First-principles data

At the B3LYP level, Ag$_2$GaGeInO$_6$ in C2 shows a volume of 14.2 Å³ per atom.
At the DFT-LDA level, SnPbTi2O6 in I4mm (remark: doubtful: it relaxed to a cell whose proportions differ from the given one's by over 8%) shows a volume of 12.2 Å³ per atom.